DFT results

single Mg atom on free-standing graphene with a one-ring six-atom hole
functional: rev-vdW-DF2 on r2SCAN+rVV10 geometries
remark: the same calculation in r2SCAN+rVV10 missed its lab check
maximum binding energy over all sites, relative to the free atom (positive = bound): 4.76 eV
energy relative to an adatom on the pristine sheet at its deepest site: -4.61 eV

gas-phase ion-pair formation e⁻ + CF3CHFCF3 → i-C3F7⁺ + H⁻ + e⁻, parent molecule: 1,1,1,2,3,3,3-heptafluoropropane
functional: B2GP-PLYP-D3(BJ)//ωB97X-D3(BJ)
remark: not checked against measurements
0 K thermochemical threshold energy: 13.81 eV

a vacancy of Mo in free-standing monolayer 2H-MoTe2
functional: dielectric-dependent range-separated hybrid r2SCAN
remark: the defect holds the carrier little better than the perfect sheet does; a charge is only barely stable; such values missed their lab check
trap level E$_t$ − E$_v$ (−1/−2): 1.78 eV
trap depth E$_c$ − E$_t$ (−1/−2): 0.12 eV
charge-state transition energy E(-1/-2) on the absolute vacuum scale: -3.61 eV

Ru(acac)3 adsorbed on amorphous Al2O3 with 7.2 OH per nm², coverage 0.45 per nm², intact
functional: r2SCAN+rVV10
remark: partly dissociated, with a bond stretched by over 18%; one small patch, and a learned potential made the glass; the surface is metastable, as it has a lower form; a bond of the surface opens
adsorbate net charge from Bader analysis: -0.14 e
adsorption-induced change in vacuum level, ΔE$_{vac}$: -1.02 eV
unsigned net spin moment of the adsorbate by Hirshfeld population analysis: 0.96 μ_B

Si(001) with an overlayer of SiO$_2$ (model 2), O atom (bonded to 2 Si at 1.62 to 1.63 Å with an angle of 149°; 3.3 Å from the defect's centre; 0.6 Å into the amorphous SiO2 from the interface) at a Si dangling bond (backed by three Si, a centre of the Pb family) (charge 0; spin moment 1 μB; 1.1 Å into the Si from the interface) in a stack
functional: PBEsol ΔSCF on HSE06 geometries
remark: atoms' shifts narrowly missed their lab check; one small model of the interface
initial-state contribution to the O 1s core-level shift relative to the mean line position inside defect-free amorphous SiO$_2$: 0.06 eV
screening contribution to the O 1s binding-energy shift with respect to the average inside the a-SiO$_2$ without the defect: -1.12 eV

symmetric [1$\bar{1}$00] tilt GB on the (11$\bar{2}$5) plane in hcp Ru
functional: DFT-r2SCAN
largest interstitial site radius, taken to the nearest atomic centre rather than the atom's surface: 2.22 Å

Si2H6 adsorbed on Si-terminated MnP-type RhSi(011) (axes b < a < c)
functional: r2SCAN+rVV10//rev-vdW-DF2
remark: the same calculation in rev-vdW-DF2 missed its lab check; some starts fell apart, so it may be short-lived
adsorption energy (negative values indicate binding): -1.05 eV
E$_f$ (vs. SiH$_4$(g), H$_2$(g)): -0.92 eV

DEA reaction of an isolated Al(PH$_3$) molecule yielding Al⁻ and neutral PH$_3$
functional: r2SCAN-D4//ωB97X-D3(BJ)
remark: not checked against measurements
0 K thermochemical threshold energy: -0.13 eV

amorphous In-Ga oxide (In:Ga = 3:1), In atom (bonded to 5 O at 2.08 to 2.22 Å), defect-free, quenched sample 1
functional: r2SCAN with semicore states
remark: such values missed their lab check, which had only other elements; a learned potential made the glass
¹¹⁵In nuclear quadrupole coupling constant (C_Q): -283 MHz

SF$_6$ on an amorphous HfO$_2$ film surface with [OH] = 6.7 nm⁻², 0.84 intact molecules per nm²
functional: rev-vdW-DF2//r2SCAN+rVV10
remark: not checked against measurements; one small patch, and a learned potential made the glass
E$_{ads}$ (negative for stable adsorption): -0.32 eV

Si$_3$N$_4$ glass, one Ne atom
functional: r2SCAN on r2SCAN+rVV10 geometries
remark: not checked against measurements; a learned potential made the glass; in some cells the top is approximate, as no saddle converged
activation energy for permeation, from the gas phase to the top of the easiest path through the glass (median of 5 cells): 4.52 eV
median diffusion activation energy E$_D$ (5 cells, maximum along the most favourable pathway through the glass, measured from the most stable site): 4.12 eV

isolated Mg⁰–Os⁰ atom pair, lowest electronic state found, relative to the separated-atom limit
functional: scalar-relativistic CCSD(T)
remark: not checked against measurements; lacks spin-orbit coupling, which matters here; less sure, as one determinant describes the pair poorly
two-body interaction energy at 0.9 Å separation: 170.8 eV

gaseous HfCl4(py)⁺, doublet, cation of: tetrachloro(pyridine)hafnium
functional: ωB97X-D3(BJ)
maximum Cl-Hf-N angle: 147 degrees

CO adsorbed on Co/Si-terminated CoSi(100), 1.17 nm² of surface per periodic cell
functional: rev-vdW-DF2
work function at a coverage of 0.9 per nm²: 5.02 eV
mean Bader charge per adsorbate at 0.9 per nm²: -0.23 e
work function at a coverage of 3.4 per nm²: 5.53 eV
mean Bader charge per adsorbate at 3.4 per nm²: -0.22 e
work function at a coverage of 5.1 per nm²: 5.75 eV
mean Bader charge per adsorbate at 5.1 per nm²: -0.21 e

Σ5 (210)[001] symmetric tilt grain boundary in fcc Au
functional: DFT-r2SCAN
remark: not checked against measurements
separation energy: 1.65 J/m²

single Ru adatom at a B step (with a triangular microfacet) of fcc Co(111)
functional: RPBE
remark: the same calculation in r2SCAN+rVV10 missed its lab check on metal adatoms
E$_{ad}$ at the lower side of the step edge (isolated-atom reference, negative = stable): -4.896 eV

gas-phase oxidative addition of SiH$_4$ to Rh(Me-amd)(CO)$_2$ to give RhH(Me-amd)(SiH$_3$)(CO)$_2$, Me-amd: N,N'-dimethylacetamidinate
functional: ωB97X-D3(BJ)
entropy of reaction at 298 K and 1 bar: -135.5 J/(mol K)
change in zero-point energy on reaction: 6.0 kJ/mol

aqueous conversion of [SrF(H2O)7]⁺ (distorted square antiprismatic, singlet) to [SrF(H2O)5]⁺ (octahedral, singlet), any H2O consumed or released counted as liquid water
functional: ωB97M-V/SMD//B3LYP-D4 with no outer waters
remark: not checked against measurements
standard Gibbs energy difference (products − reactants) at 25 °C: 13.0 kJ/mol

gaseous PdO2, name: palladium dioxide
functional: B2GP-PLYP-D3(BJ)//ωB97X-D3(BJ)
remark: not checked against measurements; a ground state's spin is unsure
vertical ionization energy: 10.22 eV
ionization energy (adiabatic): 10.18 eV
adiabatic EA: 3.01 eV
anion vertical detachment energy: 3.02 eV

gaseous Ni(SiH2Cl)Cl
functional: ωB97M-V//ωB97X-D3(BJ)
remark: a species has a lower, rearranged form
spin multiplicity of the ground state: 1

the aqueous conversion of [Ce(C2O4)(OH)(H2O)4] (distorted capped trigonal prismatic, doublet, ligand bound by 2 carboxyl O) to [Ce(C2O4)(OH)(H2O)3] (octahedral, doublet, ligand bound by 2 carboxyl O), balanced by liquid water; ligand, in any protonation state: oxalate
functional: ωB97M-V/SMD//B3LYP-D4 with no outer waters
remark: not checked against measurements; a structure keeps a stray imaginary mode
standard Gibbs energy difference (products − reactants) at 25 °C: 11.1 kJ/mol

Ta (space group Im-3m), free-standing 1.17 nm thick (110) film, 5 atomic layers, with 6.5 Cl atoms/nm² adsorbed in an ordered layer on the top face
functional: DFT-r2SCAN
remark: not checked against measurements
chlorine adsorption energy ΔE$_{ads}$ per adatom (referenced to ½ Cl$_2$, negative if favorable, without zero-point correction): -3.39 eV

the reaction CH3NH2* → CH3* + NH2* on Al/Co-terminated CoAl(110)
functional: rev-vdW-DF2
carbon-nitrogen distance in the activated complex (bond being broken): 1.90 Å
transition-state imaginary-mode wavenumber with immobile slab atoms, sign dropped: 607 cm-1
net adsorbate charge at the transition state from Bader analysis: -0.14 e
ZPE difference between transition state and initial state: -0.13 eV

aqueous cleavage of the Si-H bond of Si(BH3⁻)(SiH3)(OH)-H (a cluster model of silicon with boron) by water, model with 3 extra explicit waters, reacting directly in pure water without forming an adduct
functional: DLPNO-CCSD(T)/CBS//B3LYP-D4 plus ωB97M-V/SMD solvation
remark: this method missed its lab check; the change with temperature is unreliable
decadic logarithm of the Eyring–Polanyi rate per bond in s⁻¹ at 80 °C in neat water: -12.8
decadic logarithm of the Eyring–Polanyi rate per bond in s⁻¹ at 160 °C in neat water: -9.7